Calculated properties

We ran HISS on Pd9CuBi2 [P4/mmm] and found that its density of states N(E) averaged over approximately EF ± 0.4 eV is 0.392 states/eV per atom.
When a neutral Zr vacancy (site 2 of 2) in HfZr3Co4 [Pmmm] (32-atom cell) is calculated with HSEsol, the density of states N(E) averaged over approximately EF ± 0.4 eV is 0.677 states/eV per atom.
When Li2IrBr4Cl2 [P-1] is calculated with rev-vdW-DF2, the density of states N(E) averaged over approximately EF ± 0.4 eV is 0.650 states/eV per atom and the excess enthalpy over a mechanical mixture of R3̄ Li₂IrCl₆ and R3̄ Li₂IrBr₆ is -0.562 meV per atom.
When a P-for-Se substitution (PSe) (6-fold site) in Nb₃Se₄ [P6₃/m, No. 176] (1 of 24 replaced) is calculated with GFN1-xTB (tight binding), the density of states N(E) averaged over approximately EF ± 0.4 eV is 0.988 states/eV per atom.
We ran rev-vdW-DF2 on Nb₂PtRh₅ [Fmm2, No. 42] (closely spaced impurity pair) (remark: doubtful: the average over energy may be far from the value at the Fermi level itself, and can even change the other way) and found that its density of states N(E) averaged over approximately EF ± 0.4 eV is 0.600 states/eV per atom.
When Mg₆CuGaO₈ [P4/mmm, No. 123] is calculated with LDA, the density of states N(E) averaged over approximately EF ± 0.4 eV is 0.047 states/eV per atom.
We ran PBEsol on InCoF6 [R-3] and found that its density of states N(E) averaged over approximately EF ± 0.4 eV is 0.485 states/eV per atom, its spin polarization near the Fermi level is -96.59 % and its largest single-site spin moment (m_max) is 3.087 μB.
When FeAg3C6N6 [P-31m] is calculated with vdW-DF2, the density of states N(E) averaged over approximately EF ± 0.4 eV is 0.375 states/eV per atom, the spin polarization near the Fermi level is -53.68 % and the largest single-site spin moment (m_max) is 0.739 μB.
When a neutral O vacancy (next to 2 Zr) in Ba3ScZr2O9 [P-3m1] (30-atom cell) is calculated with PBEsol, the density of states N(E) averaged over approximately EF ± 0.4 eV is 0.000 states/eV per atom.
When neutral H at an interstitial site (Hᵢ) in Ir₂NiCu₂Al₃ [Cmm2, No. 35] (32 atoms per supercell) is calculated with MS-B86bl, the density of states N(E) averaged over approximately EF ± 0.4 eV is 0.478 states/eV per atom.
When a neutral Zr vacancy (14-fold site) in Zr5AgSn3 [P63/mcm] (36-atom cell) is calculated with HSE06, the density of states N(E) averaged over approximately EF ± 0.4 eV is 0.587 states/eV per atom.
We ran HSE06 on LaAl₂SnSi [Cmcm, No. 63] and found that its density of states N(E) averaged over approximately EF ± 0.4 eV is 0.513 states/eV per atom and its highest zone-center phonon frequency of the computed cell is 342.1 cm-1.